First-principles data

Compound	Method	Most stable charge with Fermi level in mid gap [e]	Highest stable charge [e]	Lowest stable charge [e]
adsorbed Cl atom on free-standing monolayer 2H-MoS2 under 2% biaxial compressive strain	HSE	0.00	1	-1
vanadium on Mo's site beside O on Te's site in free-standing monolayer 2H-MoTe2	HSE	-1	0.00	-1